Computed values

Crystal	Symmetry	Case	Method	Remark	Result
Fe$_2$InTm	Fm$\bar{3}$m	-	PET-OMat-S (machine-learned potential)	-	E$_{form}$ 0.14 eV/atom
CoNiPdPt	Pmmm	-	PBE	doubtful: it includes the strain energy of another functional's geometry	E$_{form}$ 0.01 eV/atom
BeSe$_3$Zn$_2$	Immm	-	PBEsol	-	ρ 6.105 g/cm3; mean nearest-neighbor separation 2.527 Å; lattice parameter a 3.607 Å; b-axis lattice constant 5.171 Å; c 10.99 Å; mean bond length between the Be site and its 6 nearest neighbours 2.507 Å
Se$_4$Sn$_5$Te	C2/m	-	PET-OMat-S (machine-learned potential)	-	isotropic shear modulus μ (Hill approximation) 20.92 GPa; isotropic Young's modulus in the Voigt–Reuss–Hill (VRH) scheme 53.98 GPa
BMn$_8$Pd$_4$	Fd$\bar{3}$m	-	PBE	-	E$_{form}$ 0.26 eV/atom
C$_4$TaTi$_6$V	Cm	at 6 GPa	PBE	-	maximum first-shell Ti–neighbour separation r$_{max}$ 2.115 Å; dilatation ΔV/V -3.606 %
Al$_2$AsP	R3m	-	PBEsol	-	volume per atom 21.7 Å^3/atom
MoS$_6$W$_2$	-	isolated sheet, +1% biaxial strain in its plane	PBEsol	-	mean nearest-neighbor separation 2.401 Å; distance between the outermost atomic planes 3.112 Å; shortest S–neighbor distance in the first coordination shell 2.396 Å; maximum first-shell S–neighbour separation r$_{max}$ 2.407 Å